Compound & Method & Zn-F distance to the leaving ligand in the reactant [Å] & Total Wiberg-Mayer bond order to the leaving ligand & Relaxed force constant of the bond that breaks [N/m] & Bader charge on the leaving ligand in the reactant [e] & Electronic dissociation energy to unrelaxed fragments [kJ/mol] \\
\hline
the gas-phase reaction ZnHF → ZnH + F & PBE0-D3(BJ) & 1.737 & 0.30 & 399 & -0.72 & 534 \\